Formula	Space group	Theory	Remark	Result
ZnC2O4	P21/c	DD-RSH-CAM with spin-orbit coupling	-	calculated excess of the least direct gap over the band gap by DD-RSH-CAM 0.07 eV
P6/mmm MgB2(0001) on P63/mmc CuScO2(11-22)	-	r2SCAN+rVV10 with HSE06 band edges	this method failed a lab check: a barrier's change between two metals on one substrate	electron barrier 2.44 eV; hole barrier 1.21 eV
I41/amd YSi2(001) on Pm-3m ThRh3(100), fit 3	-	r2SCAN+rVV10	-	work of separation 5.59 J/m²; shortest distance across 2.29 Å; contact potential -0.222 eV
I4/mcm Ta2Ni(101)/Fm-3m ZrO2(110) stack	-	r2SCAN+rVV10 with HSE06 band edges	this method failed a lab check: a barrier's change between two metals on one substrate	electron barrier 0.784 eV; hole barrier 4.21 eV
La5Si3 on a Si(111) substrate	-	r2SCAN with HSE06 band edges	-	electron barrier 0.409 eV; hole barrier 0.710 eV
P63mc CdBr2(0001) [4H polytype] on I4/mcm TlSe(100)	-	r2SCAN+rVV10	-	work of separation 0.187 J/m²; shortest distance across 3.58 Å; interface dipole -0.118 eV
AuSi deposited on HfO2	-	r2SCAN with HSE06 band edges	a learned potential made the glass; doubtful	hole barrier 4.05 eV
Y2Ga7	C2/m	r²SCAN	-	volume 20 Å³ per atom
AlOCl/GaSe heterobilayer	-	r2SCAN+rVV10 with HSE06 band edges	this method failed a lab check: barrier for holes	hole barrier from the lower sheet into the upper 2.58 eV
R-3m MgB9N(10-11)/I-42d SiO2(110)	-	r2SCAN+rVV10 with HSE06 band edges	-	valence offset (film less substrate) 3.82 eV; conduction offset (film less substrate) -1.66 eV
Si0.8Sc0.2O1.9 in contact with 4H-SiC	-	r²SCAN	a learned potential made the glass	insulator density 2.40 g/cm³; insulator's optical permittivity 2.38
Ga0.625Al0.375As/AlP0.3125As0.6875 heterostructure, coherently strained to (001)-oriented GaAs	-	HSE06 + spin-orbit coupling	-	electron barrier from the first layer into the second -0.356 eV; hole barrier from the first layer into the second 0.474 eV; calculated first layer's gap 1.81 eV; calculated second layer's gap 1.93 eV
F-43m GaSb(111)B on R-3c Al2O3(0001), fit 2	-	r2SCAN+rVV10	-	work of separation 1.19 J/m²; shortest distance across 1.92 Å; interface dipole 1.02 eV
PtTe2/PdSe2 heterobilayer	-	r2SCAN+rVV10 with HSE06 band edges	-	electron barrier from the lower sheet into the upper -0.283 eV
interface between Pt(111) and SrF2(110)	-	r2SCAN+rVV10 with HSE06 band edges	-	electron barrier 5.07 eV
Pnma NiSi(001) on P63/mmc TiSe(10-10)	-	r2SCAN+rVV10	-	work of separation 1.64 J/m²; shortest distance across 2.39 Å; contact potential 0.626 eV
Na0.5K0.5NbO3/SrSnO3 heterostructure, coherently strained to (001)-oriented NdScO3	-	a dielectric-dependent hybrid + spin-orbit coupling	this method failed a lab check: barrier for electrons	electron barrier from the first layer into the second 0.760 eV
P63/mmc Zr(0001)/P21/c As2S3(010) stack	-	r2SCAN+rVV10 with HSE06 band edges	this method failed a lab check: a barrier's change between two metals on one substrate	electron barrier 1.42 eV; hole barrier 1.29 eV
MgS0.5Se0.25Te0.25/InP heterostructure, coherently strained to (110)-oriented InP	-	HSE06 + spin-orbit coupling	-	hole barrier from the first layer into the second -0.812 eV; calculated first layer's gap 3.06 eV; calculated second layer's gap 1.38 eV
P-3m1 ZrTe2(0001) on P4/mbm RbAlF4(100), fit 2	-	r2SCAN+rVV10	this method failed a lab check: work of separation	work of separation 0.197 J/m²
In2Se3-tet/PbI2 heterobilayer	-	r2SCAN+rVV10	-	binding energy 9.62 meV/Å²; spacing 3.65 Å; interface dipole 0.0366 eV
P2/c GdTaO4(001) on Pm-3m SrTiO3(110)	-	r2SCAN+rVV10	-	work of separation 1.74 J/m²; shortest distance across 2.06 Å; interface dipole 0.674 eV
Pm-3m Ti3InN(111) on P63/mmc MoSe2(0001)	-	r2SCAN+rVV10	this method failed a lab check: work of separation	work of separation 1.30 J/m²
R-3m KDyS2(10-11) on R-3m Sb2Te3(0001)	-	r2SCAN+rVV10	-	work of separation 0.230 J/m²; shortest distance across 3.30 Å; interface dipole -0.715 eV